Calculated properties

YbNi2F8 in C2 by r2SCAN+U shifted to the HSE06 gap -> calculated onset above band gap 0.02 eV, onset of direct absorption at 10 per μm 2.82 eV, direct absorption at 589 nm 1.7 per μm, efficiency of an ideal solar cell 0.5 μm thick by direct absorption 18.8 %
HfFe4In in F-43m by DFT-r2SCAN -> field gradient Vzz (Hf) 0.00 ×10²¹ V/m², field gradient Vzz (Fe) -8.12 ×10²¹ V/m², field gradient's asymmetry (Fe) 0.00, field gradient Vzz (In) 0.00 ×10²¹ V/m²
RbSnSbSe3 in P21/m by r2SCAN+rVV10 -> band centre from the valence band top (filled shells, Sb 5s) -8.34 eV, electrons per atom (filled shells, Sb 5p) 2.4, electrons per atom (filled shells, Se 4p) 4.6, band centre from the valence band top (filled shells, Se 4p) -2.71 eV
BaLa2Ti3O10 in Cmcm by DFT-r2SCAN -> elastic constant (C11) 277 GPa, elastic constant (C12) 102 GPa, elastic constant (C13) 93.7 GPa, elastic constant (C22) 149 GPa, elastic constant (C23) 96.7 GPa, elastic constant (C33) 300 GPa
Ti3Fe2Ga3 in P-62m by DFT-r2SCAN -> shear modulus 71.2 GPa, Young's modulus 178 GPa, Poisson ratio 0.25, density 6.58 g/cm³, hydrostatic bulk modulus 116 GPa, universal anisotropy index 0.17
CsKSnS3 in C2/m by r2SCAN+rVV10 -> hole mass (along b) 1.0 m_e, hole mass (at 9° from the normal to the ab plane) 4.8 m_e, hole mass (at 9° from a) 31 m_e
MgCdTe2 in Cm by r2SCAN+rVV10 -> elastic constant (C44) 16.9 GPa, elastic constant (C55) 13.9 GPa, elastic constant (C66) 9.9 GPa, elastic constant (C15) 2.0 GPa, elastic constant (C25) 4.3 GPa, elastic constant (C35) -6.2 GPa
LiPmS2 in R-3m by DFT-r2SCAN -> energy of formation -2.06 eV/atom